Calculated properties

formula & case & theory & remark & specific resistance added to the clean boundary's [fΩ m²] & specific resistance [fΩ m²] & mean electron reflection probability [%] & Landauer conductance per area [×10¹⁵ S/m²] \\
\hline
S at the Σ9 (114)[1-10] symmetric tilt grain boundary in bcc W & interstitial, 1.17 solute atoms per nm² & LAK + Landauer transport & the same calculation in r2SCAN missed its lab check on pure metals' clean boundaries; may not be converged & 0.12 & 1.66 & 56.0 & 0.3365 \\